Computed values

YLuTa2O8 (space group C2) by DD-RSH-CAM -> computed band gap 7.09 eV
chlorine monofluoride (space group P21/c), under an applied pressure of 4.5 GPa by rVV10 -> lowest optical phonon at the zone centre (negative if imaginary) 81.20 cm⁻¹